Within HSE06+D3(BJ), InSbS3 (Cmc2_1) is found to have a lowest Γ-point phonon frequency excluding acoustic modes (imaginary reported as negative) of 34.84 cm-1.